Simulation summary

* (001)-oriented CuInSiTe₄ surface [I4̄, No. 82], half a layer of Te termination above CuIn, from the bulk band edges: HSE06 ionization potential 4.97 eV
* Ca2Ge [Fm-3m], Li on Ca's site: DD-RSH-CAM transition level above valence band (0/-1) 0.33 eV, transition level below conduction band (0/-1) 0.77 eV
* (010)-oriented TiW surface [Pmmn, No. 59], TiW termination above TiW: r²SCAN tensile surface stress averaged over directions 1.5 N/m
* Ga2Te5 [Cmc21], self-trapped electron: r2SCAN+rVV10 (remark: no self-trapped carrier was found) trapping energy 0.00 eV
* Pd(S₁₋ₓSeₓ)₂ (x = 0.75) [Pbca, No. 61], disordered solid solution: HSE06 theoretical band gap 0.74 eV
* Rb2Os3O5Cl7 [C2/c]: r²SCAN magnetic moment 0.00 μB/atom
* InAl₇N₈ [Cm, No. 8], neutral vacancy on the In sublattice (VIn), In-rich: r²SCAN unrelaxed formation energy 6.00 eV, change of net moment 3 μB
* TaAgAu [P4/nmm], (101) surface, ending in TaAg over 2 Au: r²SCAN tensile surface stress averaged over directions 1.7 N/m
* HgCd₃Te₄ [P4̄3m, No. 215], antisite Cd on the Hg sublattice (CdHg), in the growth that favours it most: r2SCAN+rVV10 with HSE06 band edges formation energy with Fermi level in mid gap -0.01 eV
* AgIn(SO₄)₂ [C2/m, No. 12], F atom occupying an O lattice site (FO), site 4i at 0.27 0 0.11, in the growth that favours it most: r2SCAN with HSE06 band edges formation energy with Fermi level in mid gap 1.52 eV
* BaAu2GeS4 [C2221], (010) surface, ending in Ba over 2 S: r²SCAN tensile surface stress averaged over directions -0.1 N/m
* AgCd₂GaSe₄ [I4̄2m, No. 121], Tm atom occupying a Cd lattice site (TmCd), in the growth that favours it most: r2SCAN+rVV10 with HSE06 band edges formation energy with Fermi level at valence band top (charge +1) 0.34 eV, formation energy with Fermi level at valence band top (charge 0) 1.77 eV
* hafnon (hafnium(IV) silicate), complex formed by a vacancy on the Hf sublattice and the H interstitial (V_{Hf}–Hᵢ): HSE06 (remark: v_Hf–H_i(-5) may not be converged; v_Hf(-4) may not be converged) binding energy (positive if they attract) (v_Hf(-4) + H_i(-1) → v_Hf–H_i(-5)) -0.92 eV
* (001)-oriented TiPdSi surface [Pnma, No. 62], Pd termination above Si: r²SCAN surface energy 2.24 J/m2
* thortveitite-type Mg2As2O7 [C2/m], (110) surface, ending in 2 O over Mg: r²SCAN tensile surface stress averaged over directions 1.7 N/m
* NbRhGe [F4̄3m, No. 216], vacancy on the Rh sublattice (VRh), in the growth that favours it most: r2SCAN with HSE06 band edges formation energy with Fermi level at valence band top (charge +1) 1.20 eV, formation energy with Fermi level at valence band top (charge 0) 2.51 eV